DFT results

We ran PBE0-D3(BJ)//ωB97X-D3(BJ) on the dissociative attachment process e + TiHCl → Cl⁻ + TiH in the gas phase (remark: not checked against measurements) and found that its Eth (thermochemical, 0 K) is 1.27 eV.
We ran ωB97M-V//ωB97X-D3(BJ) on the gas-phase dissociative electron attachment e⁻ + FeCpCl(CO) → FeCp(CO) + Cl⁻ (remark: not checked against measurements; a ground state's spin is unsure) and found that its Eth (thermochemical, 0 K) is -0.14 eV.
We ran ωB97M-V//ωB97X-D3(BJ) on the gas-phase dissociative ionization e⁻ + YHEt2 → YEt2 + H⁺ + 2 e⁻ (remark: not checked against measurements) and found that its Eth (thermochemical, 0 K) is 16.68 eV.
We ran B2GP-PLYP-D3(BJ)//ωB97X-D3(BJ) on the polar dissociation of an isolated SiOBr2 molecule to SiBr2⁺ and O⁻ by electron impact (remark: not checked against measurements) and found that its Eth (thermochemical, 0 K) is 13.23 eV.
We ran B2GP-PLYP-D3(BJ)//ωB97X-D3(BJ) on the gas-phase dissociative electron attachment e⁻ + NbO(NH2)3 → NbO(NH2)2 + NH2⁻ (remark: not checked against measurements; a structure keeps a stray imaginary mode) and found that its Eth (thermochemical, 0 K) is 3.40 eV.
When the dissociative attachment process e + RhCl(OH) → Cl⁻ + Rh(OH) in the gas phase is calculated with B2GP-PLYP-D3(BJ)//ωB97X-D3(BJ) (remark: not checked against measurements), the Eth (thermochemical, 0 K) is -0.05 eV.
We ran B2GP-PLYP-D3(BJ)//ωB97X-D3(BJ) on the gas-phase dissociative electron attachment e⁻ + GaMe2(OH2) → GaMe2⁻ + H2O (remark: not checked against measurements) and found that its Eth (thermochemical, 0 K) is -0.65 eV.
When the gas-phase dissociative electron attachment e⁻ + MoO2F2 → MoO2F⁻ + F is calculated with PBE0-D3(BJ)//ωB97X-D3(BJ) (remark: not checked against measurements), the Eth (thermochemical, 0 K) is 3.39 eV.
When the gas-phase DEA reaction CF2 + e⁻ → CF⁻ + F is calculated with r2SCAN-D4//ωB97X-D3(BJ) (remark: not checked against measurements), the Eth (thermochemical, 0 K) is 4.58 eV.
We ran CCSD(T)//ωB97X-D3(BJ) on the gas-phase dissociative ionization e⁻ + GaMe2(NHMe) → GaMe(NHMe)⁺ + CH3 + 2 e⁻ (remark: not checked against measurements) and found that its Eth (thermochemical, 0 K) is 9.51 eV.
When the polar dissociation of an isolated MoOBr molecule to MoO⁺ and Br⁻ by electron impact is calculated with CCSD(T)//ωB97X-D3(BJ) (remark: not checked against measurements; some of this molecule's thresholds have a large triples correction; a ground state's spin is unsure), the Eth (thermochemical, 0 K) is 8.28 eV.
We ran CCSD(T)//ωB97X-D3(BJ) on the gas-phase electron-impact dissociative ionization e + AlCl(PH3) → AlCl⁺ + PH3 + 2e (remark: not checked against measurements) and found that its Eth (thermochemical, 0 K) is 9.32 eV.
We ran B2GP-PLYP-D3(BJ)//ωB97X-D3(BJ) on the polar dissociation of an isolated NiFCl molecule to NiF⁺ and Cl⁻ by electron impact (remark: not checked against measurements) and found that its Eth (thermochemical, 0 K) is 9.82 eV.
We ran PBE0-D3(BJ)//ωB97X-D3(BJ) on the gas-phase dissociative ionization e⁻ + SnMeI → SnI⁺ + CH3 + 2 e⁻ (remark: not checked against measurements) and found that its Eth (thermochemical, 0 K) is 9.26 eV.
We ran PBE0-D3(BJ)//ωB97X-D3(BJ) on the gas-phase dissociative ionization e⁻ + iBu → C3H6 + CH3⁺ + 2 e⁻ (parent molecule: isobutyl radical) (remark: not checked against measurements) and found that its Eth (thermochemical, 0 K) is 11.04 eV.
We ran CCSD(T)//ωB97X-D3(BJ) on the gas-phase dissociative electron attachment e⁻ + CF3CO → CF3C⁻ + O (parent molecule: trifluoroacetyl radical) (remark: not checked against measurements) and found that its Eth (thermochemical, 0 K) is 5.48 eV.
When the electron-induced cleavage of a free SiCl(NH2)3 molecule into neutral SiCl(NH2)2, the NH2⁺ fragment ion and 2 outgoing electrons is calculated with B2GP-PLYP-D3(BJ)//ωB97X-D3(BJ) (remark: not checked against measurements), the Eth (thermochemical, 0 K) is 15.79 eV.
We ran CCSD(T)//ωB97X-D3(BJ) on the polar dissociation of an isolated YH2(OH) molecule to YH(OH)⁺ and H⁻ by electron impact (remark: not checked against measurements) and found that its Eth (thermochemical, 0 K) is 8.21 eV.
When the gas-phase dissociative ionization e⁻ + RuEt → Ru⁺ + C2H5 + 2 e⁻ is calculated with r2SCAN-D4//ωB97X-D3(BJ) (remark: not checked against measurements; a species has a lower, rearranged form; an atom's spin-orbit lowering may be too small), the Eth (thermochemical, 0 K) is 9.60 eV.
We ran r2SCAN-D4//ωB97X-D3(BJ) on the gas-phase dissociative electron attachment e⁻ + PdOBr → PdO⁻ + Br (remark: not checked against measurements) and found that its Eth (thermochemical, 0 K) is 1.23 eV.
When the polar dissociation of an isolated SiO(OH) molecule to Si(OH)⁺ and O⁻ by electron impact is calculated with PBE0-D3(BJ)//ωB97X-D3(BJ) (remark: not checked against measurements), the Eth (thermochemical, 0 K) is 10.99 eV.
When the gas-phase electron–BFBr2 collision process yielding the BBr2⁺ fragment ion, a neutral F atom and 2 free electrons is calculated with ωB97M-V//ωB97X-D3(BJ) (remark: not checked against measurements), the Eth (thermochemical, 0 K) is 14.12 eV.
We ran r2SCAN-D4//ωB97X-D3(BJ) on the electron-induced cleavage of a free InBr3(CO) molecule into neutral InBr3, the CO⁺ fragment ion and 2 outgoing electrons (remark: not checked against measurements) and found that its Eth (thermochemical, 0 K) is 14.16 eV.
When the gas-phase dissociative electron attachment e⁻ + MoCpMe → MoMe⁻ + Cp is calculated with r2SCAN-D4//ωB97X-D3(BJ) (remark: not checked against measurements), the Eth (thermochemical, 0 K) is 2.62 eV.